Simulation summary

Calculations on a Ga atom (bonded to 4 O; to 5 O without the defect; 3.74 Å from the defect) at an O vacancy holding two H (charge +2; as one H on metal and a hydroxyl; the missing O was bonded to 3 Ga; nearest metals Ga at 1.6 Å, Ga at 2.6 Å, Ga at 3.0 Å, Ga at 3.3 Å and Ga at 3.3 Å) in amorphous Ga-Zn oxide (Ga:Zn = 5:1) with r²SCAN (remark: not checked against measurements; a learned potential made the glass; without the cell's charged background, about 0.2 eV higher per unit of positive charge; with the core hole its sign may differ) yield a Ga 1s binding energy shift without final-state effects, relative to the Ga average in the defect-free film of -0.16 eV and a defect-induced initial-state shift in the Ga 1s binding energy of the same atom of -0.15 eV.